Simulation summary

monoclinic Pb4SnSTe4 (Cm), (010) facet, film thickness 4.6 Å
functional: DFT-HSE06
theoretical band gap: 1.63 eV